First-principles data

reconstructed a-SiO$_2$ surface with free OH groups, further modified with 2.8 HCl per nm², recoil ejection of HCl from the surface, single-trajectory MD, 0.7143 eV outward-normal recoil of the intact HCl, which has no covalent bonds to the surface and its Cl 1.35 Å below the highest atom, 1.45 nm² cell, 0 K by r2SCAN molecular dynamics (remark: a learned potential made the glass) -> perpendicular kinetic energy E$_⊥$ of HCl at 26.8 fs 0.65 eV, perpendicular kinetic energy E$_⊥$ of HCl at 53.8 fs 0.60 eV, perpendicular kinetic energy E$_⊥$ of HCl at 83.8 fs 0.52 eV, perpendicular kinetic energy E$_⊥$ of HCl at 115.3 fs 0.43 eV, perpendicular kinetic energy E$_⊥$ of HCl at 149.8 fs 0.35 eV, perpendicular kinetic energy E$_⊥$ of HCl at 187.3 fs 0.29 eV